[CCSD(T)//ωB97X-D3(BJ)] the gas-phase dissociative ionization e⁻ + SnH2Cl → SnH2 + Cl⁺ + 2 e⁻ (remark: not checked against measurements): thermochemical threshold at 0 K = 15.68 eV
[ωB97M-V//ωB97X-D3(BJ)] gas-phase dissociative ionization e⁻ + FeCp(CO) → Fe(CO) + Cp⁺ + 2 e⁻ (remark: not checked against measurements; a ground state's spin is unsure): thermochemical threshold at 0 K = 12.44 eV